First-principles data

| crystal | case | theory | remark | defect level (+1/-1) above EV of 4H-SiC [eV] | thermodynamic charge-transition level ε(+1/-1) below the conduction-band minimum of 4H-SiC [eV] | thermodynamic charge-state transition energy (+1/-1) measured from the valence band top of amorphous SiO2 [eV] | E_CBM(a-SiO2) − ε(+1/-1) [eV] |
|---|---|---|---|---|---|---|---|
| H_i near the nitrided SiO2/4H-SiC(11-20) interface | within amorphous SiO2, 2.1 Å off interface 1, attached to 1 N in charge state q = +1, to 1 Si in charge state q = -1 | HSE | one site in one model; its depth differs with its charge; this method missed its lab check | 2.70 | 0.44 | 5.24 | 2.23 |